Compound & Space group & System & Theory & Remark & Result \\
\hline
HfSeTe & P3m1 & 2D sheet, number of layers: 4 & DFT (LDA) & doubtful & work function Φ 5.1 eV \\
MgPbCSe & R3m & (11-20) surface, slab thickness = 5.9 Å & DFT-PBEsol & doubtful: the cells may differ in a second way, such as a distortion that only some of them made, so their differences needn't come from the stated change & calculated direct gap E_g,dir 0.561 eV \\